{"compound": "TiSi3O8", "space_group": "P-4m2", "method": "r²SCAN", "density [g/cm³]": 1.937, "mean distance to the nearest neighbour [Å]": 1.625, "lattice constant a [Å]": 5.377, "lattice constant c [Å]": 7.714, "mean distance from the Ti site to its 4 nearest neighbours [Å]": 1.787}
{"compound": "Al6Mn6Y", "space_group": "Immm", "method": "GGA-PBE", "formation energy [eV per atom]": -0.3}
{"compound": "NiNa5SO2", "space_group": "P4/mmm", "system": "under biaxial strain of +2% in the (100) plane, other dimensions fixed", "method": "GGA-PBEsol", "mean distance to the nearest neighbour [Å]": 2.213, "shortest distance from S to its first shell of neighbours [Å]": 3.043, "longest distance from S to its first shell of neighbours [Å]": 3.253}
{"compound": "Sn2CuAgNi4", "space_group": "P4/mmm", "system": "-2% (100) biaxial strain", "method": "GGA-PBE", "volume [Å³ per atom]": 14}
{"compound": "ZrTe2O8", "system": "2D slab, at the lattice parameters of ZrMo2O8", "method": "revPBE", "ionization energy [eV]": 8.8}
{"compound": "VNaS2", "space_group": "C2/m", "system": "under biaxial strain of +4.5% in the (001) plane, other dimensions fixed", "method": "r²SCAN", "magnetic moment [μB per atom]": 0.0}
{"compound": "AgCaP", "space_group": "P-62m", "system": "uniaxial strain ε = +1.5% along [0001]", "method": "GGA-PBE", "mean transverse strain [%]": -0.389}
{"compound": "PdBa4O6", "space_group": "R-3c", "system": "+0.8% (10-10) biaxial strain", "method": "r²SCAN", "volume [Å³ per atom]": 18}
{"compound": "Ga4K4SSe7", "space_group": "P3m1", "system": "P = 2 GPa", "method": "PBE+D3(BJ)", "volume [Å³ per atom]": 27}
{"compound": "titanium dioxide", "space_group": "P3221", "method": "revPBE", "remark": "doubtful", "hole mass (harmonic mean over directions) [m_e]": 1.664, "expt.": "TiO2 (anatase, I41/amd): hole mass 0.8 m_e (298 K)"}
{"compound": "VWHf2O8", "space_group": "Cmmm", "method": "LDA", "density [g/cm³]": 8.764, "mean distance to the nearest neighbour [Å]": 1.967, "lattice constant a [Å]": 6.619, "lattice constant b [Å]": 6.702, "lattice constant c [Å]": 6.148, "mean distance from the V site to its 6 nearest neighbours [Å]": 2.026}
{"compound": "CdSiAsCl", "space_group": "P3m1", "system": "P = 6 GPa", "method": "rev-vdW-DF2", "change in volume [%]": -11.66}
{"compound": "PtGe3Se3Te", "space_group": "P4/mmm", "system": "+1% uniaxial strain along [110]", "method": "BLYP", "remark": "doubtful", "density of states within about 0.2 eV of the Fermi level [states/eV per atom]": 0.225}
{"compound": "Al6P5N", "space_group": "P31m", "system": "under biaxial strain of +2.4% in the (0001) plane, other dimensions fixed", "method": "GGA-PBEsol", "mean distance to the nearest neighbour [Å]": 2.203, "shortest distance from N to its first shell of neighbours [Å]": 1.952, "longest distance from N to its first shell of neighbours [Å]": 1.987}
{"compound": "GaScO3", "space_group": "P63/mmc", "method": "PBE0", "calculated smallest direct gap [eV]": 5.585}
{"compound": "CoMnLi2P2", "space_group": "P-4m2", "system": "under biaxial strain of +1% in the (001) plane, other dimensions fixed", "method": "GGA-PBEsol", "density of states within about 0.2 eV of the Fermi level [states/eV per atom]": 0.529, "energy relative to the unstrained cell [meV/atom]": 1.777, "mean in-plane stress, positive in tension [GPa]": 2.111}